First-principles data

| Crystal | Symmetry | Case | Functional | Result |
|---|---|---|---|---|
| LiYbSi | P-6m2, hexagonal | - | MACE-MPA-0 (machine-learned potential) | E_f -0.34 eV per atom |
| CoFe2Si | Fm-3m, cubic | - | PBEsol | E_f -0.30 eV per atom |
| PbZn7O8 | P3m1, trigonal | +3% equibiaxial strain in (0001) | r²SCAN | V/N 13.2 Å^3/atom |
| PtSnMoTe6 | P3m1 | - | rev-vdW-DF2 | V/N 27.3 Å^3/atom |
| Gd2CN2O2 | P-3m1, trigonal | +1.6% (0001) biaxial strain, out-of-plane dimension fixed | r²SCAN | highest spin moment of any atom 6.755 μB; elastic strain energy 5.351 meV/atom; average in-plane normal stress (+ tensile, − compressive) 4.018 GPa |
| La6SbBi5 | C2/m, monoclinic | -1.5% strain applied along the [100] axis | r²SCAN | density of states N(E) averaged over approximately EF ± 0.4 eV 0.122 states/eV per atom; elastic strain energy 1.694 meV/atom; σ (uniaxial, tension positive) -0.954 GPa |
| Sr2AuSb | Fm-3m, cubic | - | r²SCAN | bulk modulus K 41 GPa |
| Zn3SnSe4 | I-42m, tetragonal | - | PBEsol | E_f -0.46 eV per atom |